[harmonic transition-state theory on RPBE//rev-vdW-DF2] the reaction Al(CH3CH(CH2)CH3)3* → Al(CH3CH(CH2)CH3)2* + CH3CH(CH2)CH3* on Al/Ni-terminated NiAl(110) precovered with 1.8 CH2CHCH2 per nm², 1.64 nm² cell (remark: the barrier may be too high, as the path starts above the reactants' lowest state; the saddle has no imaginary mode on a rigid slab; the layer rearranges into a higher form than its reference, and a lower one may exist; may be too fast, as any rise to the separated fragments isn't counted; the reactant is unbound in this method, so this means little): log10 kf(200 °C) in s⁻¹ = 4.5, log10 kf(300 °C) in s⁻¹ = 5.8, log10 kf(400 °C) in s⁻¹ = 6.6
[LC-ωPBE-D3(BJ)/SMD//B3LYP-D4] reaction Si(OH)3-SiH2SiH3 + HF2⁻ (Si-Si cleavage, aqueous, Si cluster model), 3 further explicit waters, etchant at 1 mol/L, associative path (remark: this method missed its lab check; the change with temperature is unreliable): log10 of the pseudo-first-order Eyring rate constant per bond in s⁻¹ at 80 °C and 1 mol/L etchant = 1.4
[r2SCAN] amorphous Ga-Zn mixed oxide with a molar Ga-to-Zn ratio of 5:1, O atom (bonded to 3 Ga; 2.64 Å from the defect) at an O vacancy with one H 2.4 Å away (charge -1; as H on metal; the missing O was bonded to 2 Ga and 1 Zn; the metals nearest to the vacant site are Ga at 1.5 Å, Zn at 1.7 Å, Ga at 2.1 Å, Ga at 2.6 Å and Ga at 2.9 Å) (remark: not checked against measurements; a learned potential made the glass; metals trap two of the electrons; without the cell's charged background, about 0.2 eV higher per unit of positive charge; with the core hole its sign may differ): O 1s binding energy shift in the initial-state approximation, relative to the O mean in the pristine film = -0.21 eV, initial-state chemical shift of the O 1s XPS binding energy from the same atom's defect-free value = -0.19 eV
[HSE06] wurtzite AlN, Vac_Al-Zr_Al complex, charge -1, spin 1/2, about C1 symmetry, nucleus: Al with 4 N at 1.86 to 1.89 Å, 1.89 Å from the atom with the most spin: net unpaired spin inside the atomic Voronoi polyhedron = 0.003 electrons, local s-channel spin population (PAW-sphere projection) = -0.003 electrons, p-projected spin magnetization within the atom's PAW sphere = -0.005 electrons, d-orbital spin population in the atom's PAW sphere = 0.005 electrons
[B3LYP-D4/C-PCM with no outer waters] Zr(C3H3O4)(OH)(H2O)4²⁺ (aq), pentagonal bipyramidal, singlet, ligand bound by 2 carboxyl O, protonated at carboxyl O; ligand, in any protonation state: malonate: O–H bond length for the most positively charged H = 0.971 Å, zero-point vibrational energy = 463.1 kJ mol⁻¹, ligancy of Zr = 7
[r2SCAN] amorphous indium gallium zinc oxide with an atomic ratio of In:Ga:Zn = 2:3:1, O atom (bonded to 3 In and 1 Zn at 1.98 to 2.20 Å), defect-free, quenched sample 5 (remark: such values missed their lab check; a learned potential made the glass): NQCC C_Q for ¹⁷O = -1.99 MHz, EFG asymmetry parameter η = 0.33
[HSE06-D3(BJ)//r²SCAN+rVV10] α-quartz SiO2(10-10) with 7.6 vicinal silanols per nm², etch step (*O)3SiF + HF(g) + NH3(g) → (*O)2SiF2 + *OH + NH3(g) (HF breaking the Si-O back bond, with NH3 as the proton's relay), 1.31 nm² cell (remark: not checked against measurements; the reference surface relaxed to a lower form): reaction energy from separated reactants to separated products = 0.23 eV, net energy change from separated reactants to separated products at the best site located = -0.27 eV, ΔE (separated reactants → adsorbed products) = -0.13 eV
[optB88-vdW//rev-vdW-DF2] SiH3Cl on tetragonal MoSi2(112), Si-terminated, precovered with (CH3)3CN (2.4 nm⁻²), 1.65 nm² cell (remark: the same calculation in rev-vdW-DF2 missed its lab check on clean surfaces): adsorption energy E_ads (negative = bound) = -0.45 eV